formula  symmetry  case  theory  remark  result
wurtzite Al0.86Sc0.14N(0001) film sandwiched between N-terminated NbN(111) electrodes under short-circuit conditions  -  rock-salt NbN contacts strained to fit a film 8 cation layers thick, ordered alloy with the less common cation in zigzag chains, single polarization domain  r²SCAN+rVV10  not checked against measurements; an electrode reconstructed; an interface reacted  polarisation along the film normal at mid-thickness as a proportion of its bulk value 97 %
Nb on W's site beside O on Se's site in free-standing monolayer 2H-WSe2  -  -  HSE06  not checked against measurements  formation energy when neutral (from bcc Nb, O2 gas, bcc W and solid Se) -2.49 eV
hydroxylated α-Al2O3(0001) surface with 15.3 bridging OH groups per nm²  -  C atom (in a molecule with no bond to the surface; bonded to 3 H and N; one of 4 alike) of intact adsorbed SiMe2(NMe2)2, surface coverage 0.73 nm⁻²  r²SCAN+rVV10  -  shortest C–H bond length 1.09 angstrom; largest bonded C–H distance 1.10 angstrom; d(C–N) 1.46 angstrom; height z (z = 0 at the top heavy atom of the adsorbate-free surface) 2.8 angstrom
p(2×2) asymmetric-dimer reconstruction of clean Si(100)  -  C atom (bonded to 3 H and Pt; C-Pt 2.12 Å; one of 2 alike) of intact adsorbed Pt(MeCp)Me3, surface coverage 0.85 nm⁻²  HSE06 ΔSCF on r²SCAN+rVV10 geometries  its lab check passed, but had no case like this; partly dissociated, with a bond stretched by over 18%; at best metastable, as a reacted form is lower  binding energy E_b of the carbon 1s level with respect to the vacuum level of the surface without adsorbates (calibrated to one measured line) 288.05 eV
O vacancy in the near-interface region of the SiO2/4H-SiC stack with polar interfaces, model 3  -  depth 0.8 Å from interface 1 into amorphous SiO2, 4H-SiC Si face (0001), site bonded to 2 Si  HSE06  one site in one model; the carrier is trapped on other atoms nearby  integrated spin density in charge state -1 1 μB; minimum silicon–silicon separation across the vacancy in the -1 charge state 2.36 angstrom; peak single-atom spin from Hirshfeld population analysis, on Si, in the -1 charge state 0.34 μB
MgO  -  Co on the Mg site (Co_{Mg}), overall spin moment 0 μB when the defect charge is +1, 1 μB when it is 0, metastable arrangement when it is 0  r²SCAN  the spin is unsure; a lower electronic state was found; such values missed their lab check  emission bandwidth at 0 K for electron capture by a center of charge +1 0.81 eV
α-cristobalite SiO2(101) with 4.9 single silanols per nm²  -  surface O atom (bonded to H and Si, and to B of the adsorbate; donating an H bond to O; 0.1 Å below the adsorbate-free surface's top heavy atom) beside intact adsorbed BI3, coverage 0.61 per nm²  PBEsol ΔSCF on r²SCAN+rVV10 geometries  its lab check passed, but had no case like this  binding energy E_b of the oxygen 1s level with respect to the vacuum level of the surface without adsorbates (calibrated to one measured line) 540.17 eV; O 1s chemical shift referenced to the substrate's own O 1s line 2.23 eV
amorphous Ga-Zn oxide (Ga:Zn = 1:2)  -  O atom (neighbours Zn at 1.83 Å (which has 3 O), Zn at 1.90 Å (4 O), Zn at 1.98 Å (4 O); 2.98 Å from the defect) at an O vacancy (charge +2; the missing O was bonded to 4 Zn; nearest metals Zn at 1.9 Å, Zn at 2.1 Å, Zn at 2.4 Å, Zn at 3.0 Å and Zn at 3.3 Å)  LAK on r²SCAN geometries  such values missed their lab check; a learned potential made the glass  ¹⁷O quadrupolar coupling constant C_Q -3.06 MHz; asymmetry parameter of the nuclear quadrupole interaction 0.49
clean InP(110)  -  C atom (in C6H18N3Sn; bonded to 3 H and N; C-N 1.45 Å; one of 4 alike) of reacted Sn(NMe2)4 (split into C6H18N3Sn (on In) and C2H6N (on P)), surface coverage 0.68 nm⁻²  r²SCAN on r²SCAN+rVV10 geometries  other products may be lower  initial-state Bader charge of C (no core hole) 0.40 e; atoms-in-molecules (AIM) charge on C with the core vacancy present and its charge counted -0.75 e; change in adsorbate Bader electron population from the ground state to the core-hole state (overestimates electron transfer) 0.20; full span of initial-state C 1s XPS shifts within the set of like atoms (highest − lowest) 0.25 eV
beta-Si3N4  -  C interstitial (C_{i}), q = -2, defect density 1×10²⁰ cm⁻³, without phonon-carrier scattering, orientational average  HSE06 (partly with r²SCAN force constants) + T-matrix and Boltzmann transport  the same calculation in r2SCAN missed its lab check on dopants that give free carriers; the defect's scattering is probably a little low; this method makes the pure crystal's conductivity far too high  lattice thermal conductivity κ_L at 300 K for a boundary mean free path of 20 nm 17.5 W/m-K; lattice thermal conductivity κ_L at 300 K for a boundary mean free path of 100 nm 33.1 W/m-K; lattice thermal conductivity κ_L at 300 K for a boundary mean free path of 1000 nm 55.6 W/m-K
HfZrO4  Pc  W–Al complex (W_{Hf}–Al_{Hf}), polar orthorhombic phase, Hf and Zr in alternate (001) planes, charge -1, spin 1, about C1 symmetry, nucleus: Zr with 7 O at 2.09 to 2.29 Å, 3.38 Å from the atom with the most spin  HSE06  hardly checked against measurements for such a metal; the isotropic part is numerically unsure by about 3 MHz; the isotropic part lacks core polarization  ⁹¹Zr Fermi contact term A_iso -6.50 MHz
V_Si(H)_2 defect near the interface of a SiO2 overlayer on Si(001), model 2  -  located in Si, interface 1 at a distance of 2.7 Å  HISS  one site in one model; includes a wider rearrangement of the stack; not checked against measurements  passivation reaction energy ΔE_r (products minus reactants, H2 molecules as the atom reservoir, E_F at mid-gap of Si) -1.80 eV
monoclinic ZrO2  P21/c  vacancy–Sc complex (V_{O}–Sc_{Zr}), charge +2, spin 1/2, on the O site with 3 Zr at a mean 2.09 Å, about C1 symmetry, nucleus: Zr with 7 O at 2.05 to 2.36 Å, 2.36 Å from the atom with the most spin  r²SCAN on HSE06 geometries  the isotropic part is numerically unsure by about 3 MHz; the isotropic part lacks core polarization; in a test radical the isotropic part was over 25% off the all-electron value  ⁹¹Zr Fermi contact term A_iso 7.23 MHz
gaseous HfC10H27N3Si in the saturated vapor over solid Hf2(C6H15NSi)2(NMe2)4 (C6H15NSi has SMILES CC[Si]([N-2])(CC)CC)  -  molecular solid, space group: P21/c, formula units per primitive cell: 2, packing: hypothetical, from the Ti analog  PBE0-D4//rev-vdW-DF2  the same calculation in rev-vdW-DF2 missed its lab check on differences between like compounds; melting and decomposition are ignored; this method overstates metal-organics' vapor pressures, on average over tenfold  mol. frac. at temp. where VP is 1 Torr 3.4e-34
Pca2₁ ZrO2 with 3.12% La on cation sites and 1.56% H on anion sites  -  zero stress, one Zr31LaO63H special quasirandom structure (SQS)  HSE06  not checked against measurements  mean optical dielectric constant 4.68
ZnO  -  Li–Li complex (Li_{Zn}–Li_{Zn}), charge -1, spin 1/2, about C1 symmetry, nucleus: O with 2 Zn at 1.98 to 1.99 Å and 1 Li at 2.04 Å, with the most spin  DD-PBE0 on HSE06 geometries  -  isotropic part of the ¹⁷O hyperfine tensor -44.8 MHz; anisotropic ¹⁷O hyperfine coupling constant b (A∥ = a + 2b) -126 MHz; eQV_zz/h at the ¹⁷O nucleus -14.5 MHz; Voronoi atomic spin population ρ 0.857 electrons